Simulation summary

DFT-HSE06 run on oxygen vacancy near the a-Al2O3/a-SiO2 interface, depth 3.7 Å in a-Al2O3 from interface 1, site with 3 Al bonds, Fermi level at the a-Al2O3 valence-band maximum, referenced to O2 molecules (remark: one site in one model; not checked against measurements) finished: formation energy (q = +1) = 3.62 eV, formation energy (q = 0) = 6.19 eV
r2SCAN+rVV10 run on F-terminated α-quartz SiO2(0001) (9.7 F/nm²), etch step (*O)2SiF2 + CF4(g) → (*O)SiF3 + *OCF3 (CF4 breaking the Si-O back bond), supercell cross-section 1.44 nm² finished: ZPE correction to E_a (adsorbed state → TS) = 0.00 eV, ZPE correction to E_TS (referenced to the separated reactants) = 0.01 eV, zero-point vibrational energy (ZPVE) correction to the pre-reaction adsorption energy = 0.01 eV, ΔZPE of reaction, from isolated reactants to product = 0.04 eV
RPBE//r2SCAN+rVV10 run on 4H-SiC(000-1) (rest of the surface covered with H), reaction CH3* + H* → CH2* + H2(g) (elimination from an adsorbed fragment; the group's H leaves with the other site's H) at two neighbouring top atoms (C-CH3 and C-H), slab area 0.98 nm² per cell (remark: not checked against measurements) finished: reaction energy to the separated products = 3.74 eV, reaction energy (to the adsorbed products, before desorption) = 3.76 eV, ΔE_des (gaseous product) = -0.02 eV
PBE0-D3(BJ)//ωB97X-D3(BJ) run on the gas-phase dissociative ionization e⁻ + ZnMe2(py) → ZnMe2 + pyridine⁺ + 2 e⁻, py: pyridine (remark: not checked against measurements) finished: 0 K thermochemical limit for the reaction = 9.32 eV
DFT-r2SCAN run on amorphous In-Ga-Zn-O (In:Ga:Zn = 2:1:2), In atom (bonded to 5 O; to 6 O without the defect; 3.75 Å from the defect) at an O vacancy holding two H (charge 0; as two H on metals; the missing O was bonded to 2 In, 1 Ga and 1 Zn; nearest metals Zn at 1.9 Å, In at 2.2 Å, Ga at 2.3 Å, In at 2.6 Å and Zn at 3.1 Å) (remark: such values missed their lab check, which had only other elements; a learned potential made the glass; includes a lasting rearrangement of the glass) finished: ¹¹⁵In quadrupole coupling C_Q (eQV_zz/h) = -338 MHz, electric-field-gradient (EFG) asymmetry η = 0.83
ωB97M-V//ωB97X-D3(BJ) run on the product complex of the gas-phase ligand exchange MoO2Cl2 + Al(C2H5)3 → MoO2(C2H5)Cl + Al(C2H5)2Cl, singlet (remark: not checked against measurements) finished: 298 K enthalpy referenced to the isolated reactants = -175.3 kJ/mol
r2SCAN ΔSCF on r2SCAN+rVV10 geometries run on clean Si(100)-p(2×2) with buckled dimers, C atom (bonded to O and W; C-O 1.14 Å, C-W 2.10 Å; one of 2 alike) of intact adsorbed W(CO)6, coverage 0.85 × 10¹⁴ cm⁻² (remark: its lab check passed, but had no case like this; at best metastable, as a reacted form is lower; less sure, as electrons probably drifted into a level that the hole pulls down) finished: C 1s BE (vs. E_vac of the adsorbate-free surface, one-point calibration to experiment) = 292.43 eV
r2SCAN+rVV10 run on OH-terminated amorphous HfO2 (6.7 OH nm⁻²), reaction O-H* + Hf(NMe2)4 → O-Hf(NMe2)3* + HNMe2 (Hf(NMe2)4 = tetrakis(dimethylamido)hafnium) at a full inhibitor layer of iodoethane (bound by EtI → C2H5* + I*; 1.7 per nm²), simulation cell cross-section 1.19 nm² (remark: one patch of a glass that a learned potential made; other bonds change too) finished: reacting H–N bond distance at the saddle point = 1.50 angstrom, reacting Hf–O bond distance at the saddle point = 2.28 angstrom, reacting O–H bond distance at the saddle point = 1.11 angstrom, reacting Hf–N bond distance at the saddle point = 2.18 angstrom
transition-state theory on rev-vdW-DF2//r2SCAN+rVV10 run on clean Ru(0001) surface, HfCl4 adsorbed on a full inhibitor layer of butylamine (bound by BuNH2 → C4H10N* + ½ H2; 2.5 per nm²), simulation cell cross-section 1.57 nm² (remark: not checked against measurements; with estimated vibrations) finished: Arrhenius desorption activation energy of the intact molecule at 250 °C = 0.75 eV, log10 of the rate coefficient for molecular desorption in s⁻¹ at 150 °C = 8.6, log10 of the rate coefficient for molecular desorption in s⁻¹ at 250 °C = 10.4, log10 of the rate coefficient for molecular desorption in s⁻¹ at 350 °C = 11.5
PBEsol on HSE06 geometries run on GaN, arsenic atom occupying a nitrogen lattice site, charge +1, spin 1/2, about C1 symmetry, nucleus: Ga with 4 N at 1.96 to 1.97 Å, 3.27 Å from the atom with the most spin finished: net spin within the atom's Voronoi cell = 0.000 electrons
rev-vdW-DF2 run on CHCHCHCHC adsorbed on Al-terminated θ-CuAl2(001) (remark: this method missed its lab check) finished: formation energy with CH4(g) and H2(g) as reference states = 5.71 eV
DFT-r2SCAN run on calcium-doped Hf0.5Zr0.5O2 in the polar Pca2_1 phase, Ca on 6.25% of cation sites with compensating V_O on 3.12% of O sites, ε_biax = +2%, (111) film, one Hf15Zr15Ca2O62 SQS, monodomain, axes: 1 long, 3 along P (P = 0 in fluorite) (remark: not checked against measurements) finished: elastic constant C11 = 258 GPa, elastic constant C22 = 355 GPa, elastic constant C33 = 363 GPa, elastic constant C23 = 113 GPa, elastic constant C13 = 75 GPa, elastic constant C12 = 98 GPa
r2SCAN + SOC + Boltzmann transport with a constant relaxation time run on InHg10Ba3 in Immm, crystal structure from r²SCAN, cell edges a, b, c in order of increasing length (remark: the same calculation in r2SCAN missed its lab check on Hall coefficients for a constant mean free path; a component's sign depends on the scattering that is assumed) finished: weak-field ordinary Hall coefficient at 295 K with the magnetic field along the a axis = 0.052 ×10⁻¹⁰ m³/C, low-field Hall coefficient R_0 for H ∥ b at T = 295 K = 2.93 ×10⁻¹⁰ m³/C, low-field ordinary Hall coefficient R_H at 295 K for B ∥ c = -6.04 ×10⁻¹⁰ m³/C, orientation-averaged normal Hall coefficient at 295 K (low field, negative for n-type conduction) = -1.02 ×10⁻¹⁰ m³/C
scalar-relativistic ωB97M-V run on isolated neutral Nb–Xe atom pair, lowest-energy state found, with respect to the isolated atoms (remark: not checked against measurements) finished: E_int at R = 2.4 Å = 1.065 eV, E_int at R = 2.6 Å = 0.317 eV, E_int at R = 2.8 Å = 0.037 eV, E_int at R = 3 Å = -0.044 eV
r2SCAN+rVV10 run on polar orthorhombic (Pca21) ZrO2 with Si on 6.25% of the cation sites, with the dopants filling adjacent cation planes in turn, normal to the polar phase's c axis, stress-free, Zr30Si2O64 cell, single domain, axis 1 the long one and 3 along the polarization as counted from fluorite (remark: not checked against measurements) finished: elastic constant C11 = 292 GPa, elastic constant C22 = 368 GPa, elastic constant C33 = 356 GPa, elastic constant C23 = 124 GPa, elastic constant C13 = 89 GPa, elastic constant C12 = 122 GPa
B2GP-PLYP-D3(BJ)//ωB97X-D3(BJ) run on gas-phase DI channel e⁻ + HfF3Cl → 2e⁻ + HfF3⁺ + Cl (remark: not checked against measurements) finished: 0 K thermochemical limit for the reaction = 13.35 eV